With PBEsol, we obtain for BaSrCaFeS6 [P4_2/mmc] a cell volume per atom of 22 Å^3/atom. With PBEsol, we obtain for Cu3AgNb4O12 [P1] (at 5 gigapascals) a cell volume per atom of 11 Å^3/atom. Calculations on Co3AgCu2 [P3m1] with EAM (force field) yield a G_H of 44.18 GPa, a Young's modulus (Voigt–Reuss–Hill average) of 120.0 GPa, an elastic stiffness c11 of 210.9 GPa, an elastic stiffness c12 of 106.8 GPa, an elastic stiffness c13 of 94.50 GPa and an elastic stiffness c33 of 253.2 GPa. Calculations on In2Ga4Te5Se [Cm] (under biaxial strain of +3% in the (010) plane) with rev-vdW-DF2 yield an E_strained − E_unstrained of 7.135 meV/atom and an average in-plane stress (tensile positive) of 1.198 GPa. With PBEsol, we obtain for Ga5P2AsSb2 [Imm2] (remark: without LO-TO splitting) a highest phonon wavenumber at q = 0 (without LO–TO splitting) of 340 1/cm. Calculations on Sc4RhCo2Cd [R-3m] with HSE06 (remark: doubtful) yield a cell volume per atom of 18 Å^3/atom. Calculations on Pd5Pt [P-62m] with PET-OMat-S (machine-learned potential) yield a B_0 of 175 GPa. Calculations on Cs2RbCrF6 [Fm-3m] with HSE06 yield a cell volume per atom of 20 Å^3/atom.